compound	space group	theory	volume [Å^3/atom]
Mg2Cd2HgS5	Cm	PBEsol	23.9